ordered Ba₀.₅Sr₀.₅Zn₂ in P6/mmm; HSE06; theoretical E_g 0.00 eV
Ta2AgPt5 in P4/mmm; PBEsol; cell volume per atom 15.5 Å^3/atom